DFT results

Crystal  Space group  Theory  Minimum optical phonon frequency ω_min at the Γ point (imaginary modes negative) [cm^-1]
NbVW₂  P4/mmm  SevenNet-l3i5 (machine-learned potential)  99.64